First-principles data

Zn8TiHf3 (No. 156)
functional: r2SCAN
Hf 5d electron count per atom (filled states): 3.6
Hf 5d-band center vs. EF (occupied states): -1.82 eV
Ti 3d electron count per atom (filled states): 3.1
Ti 3d-band center vs. EF (occupied states): -1.14 eV
Zn 3d electron count per atom (filled states): 9.9
Zn 3d-band center vs. EF (occupied states): -7.44 eV

Ga2Zn7Cu2 (No. 12)
functional: r2SCAN
Cu 3d electron count per atom (filled states): 9.8
Cu 3d-band center vs. EF (occupied states): -4.00 eV
Zn 3d electron count per atom (filled states): 10
Zn 3d-band center vs. EF (occupied states): -8.04 eV
Ga 4s electron count per atom (filled states): 1.5
Ga 4s-band center vs. EF (occupied states): -6.86 eV

CrCo3Ni2 (C2/m)
functional: r2SCAN
Cr 3d electron count per atom (filled states): 5.0
Cr 3d-band center vs. EF (occupied states): -2.86 eV
Co 3d electron count per atom (filled states): 7.8
Co 3d-band center vs. EF (occupied states): -2.90 eV
Ni 3d electron count per atom (filled states): 8.8
Ni 3d-band center vs. EF (occupied states): -2.39 eV

YSbBr6 (No. 5)
functional: r²SCAN+rVV10
Y 4d electron count per atom (filled states): 1.7
Sb 5s electron count per atom (filled states): 2.0
centroid of the occupied Sb 5s PDOS (E_VBM = 0): -7.42 eV
Sb 5p electron count per atom (filled states): 2.1
Br 4p electron count per atom (filled states): 5.3
centroid of the occupied Br 4p PDOS (E_VBM = 0): -2.00 eV